Crystal; Case; Theory; Remark; Result
MoO2Br2* → MoO2Br* + Br* on Mo(110) already carrying 10.7 × 10¹⁴ O adatoms/cm²; simulation cell of 1.12 nm² in the surface plane; r2SCAN+rVV10//rev-vdW-DF2; "the same calculation in rev-vdW-DF2 missed its lab check on clean surfaces' barriers; the layer rearranges into a higher form than its reference, and a lower one may exist; the layer has a lower arrangement that the search missed; the barrier may be too high, as the path starts above the reactants' lowest state"; transition-state energy relative to the separately adsorbed products 1.23 eV
the reaction SiF3CH3* → SiF2CH3* + F* on Si-terminated tetragonal MoSi2(112) precovered with 14.5 F per nm²; 1.24 nm² cell; r2SCAN+rVV10//rev-vdW-DF2; "the same calculation in rev-vdW-DF2 missed its lab check on clean surfaces' barriers; the surface itself rearranges; the layer rearranges into a higher form than its reference, and a lower one may exist; an adsorbed state may be short-lived; the layer has a lower arrangement that the search missed; counts from the reactant's rearranged layer; the top may be too high, as its layer is in a higher form than the reactant's; may include a further rebuilding of the surface"; transition-state energy relative to the separately adsorbed products 1.54 eV
dissociation of adsorbed CH3OH to adsorbed CH3 and OH on the Rh(111) surface with CO preadsorbed at a coverage of 9.9 nm⁻²; simulation cell of 1.01 nm² in the surface plane; RPBE//rev-vdW-DF2; the barrier may be too high, as the path starts above the reactants' lowest state; "transition-state energy relative to the separately adsorbed products 1.32 eV; transition-state energy relative to the gas-phase reactant 2.78 eV; difference in gas-referenced transition-state energy between the covered and clean surfaces (covered − clean) 0.81 eV"
the reaction SiHF* → SiH* + F* on Si-terminated C54-TiSi2(111) precovered with 17.6 Si per nm²; 1.36 nm² cell; optB88-vdW//rev-vdW-DF2; "the same calculation in rev-vdW-DF2 missed its lab check on clean surfaces' barriers; the surface itself rearranges; the layer rearranges into a lower form than its reference; an adsorbed state may be short-lived; the layer has a lower arrangement that the search missed; the search may have missed a lower arrangement of the layer"; transition-state energy relative to the separately adsorbed products 0.96 eV
reaction Si2H6* → 2 SiH3* on Ni/Si-terminated NiSi(111) precovered with 2.6 Si per nm²; simulation cell of 1.16 nm² in the surface plane; RPBE//rev-vdW-DF2; -; "transition-state energy relative to the separately adsorbed products 2.05 eV; transition-state energy relative to the gas-phase reactant 1.29 eV"
reaction HI* + Cl* → HCl* + I* on Ru(0001) precovered with 7.9 Cl per nm²; simulation cell of 1.02 nm² in the surface plane; rev-vdW-DF2; "this method missed its lab check on clean surfaces' barriers; the barrier may be too high, as the path starts above the reactants' lowest state"; transition-state energy relative to the separately adsorbed products 1.26 eV
reaction CO2* → CO* + O* on Al/Ni-terminated NiAl(110) precovered with 8.5 CO per nm²; simulation cell of 0.94 nm² in the surface plane; RPBE//rev-vdW-DF2; the surface itself rearranges; "transition-state energy relative to the separately adsorbed products 1.30 eV; transition-state energy relative to the gas-phase reactant 1.92 eV"
HCO* dissociation to CH* and O* on the Co/Si-terminated CoSi(100) surface with 13.7 preadsorbed Si atoms per nm²; simulation cell of 1.17 nm² in the surface plane; RPBE//rev-vdW-DF2; the barrier may be far too high, as the path may not begin at the reactant's lowest pose; transition-state energy relative to the separately adsorbed products 2.57 eV